* Sr₃Hg₂ (space group P4/mbm), (100) face, 9.1 Å slab: r²SCAN+SOC work function Φ 2.79 eV